## LaAlPAs (Pmm2), on the lattice of InAlPAs
LAK results
computed lowest direct band-gap energy E_dir: 0.688 eV

## SrGaGeH (P3m1), -1% biaxial strain in the (10-10) plane
DFT (PBE) results
V/N: 19.5 Å3/atom